Simulation summary

intermetallic Ti5In(010) surface in Amm2, no. 38, 4.4 Å film; DFT (r2SCAN); work function: 3.40 eV
intermetallic Pt3Ag2(110) surface in I4/mmm, no. 139, 7.8 Å film; DFT (PBEsol); work function: 5.14 eV
intermetallic Nb2Co3Zn2(0001) surface in R-3m, no. 166, 19.0 Å film; DFT (PBEsol); work function: 4.56 eV
intermetallic Mg3Y3PtPd2(10-10) surface in P-62m, no. 189, 6.3 Å film; hybrid DFT (HSE06); work function: 3.10 eV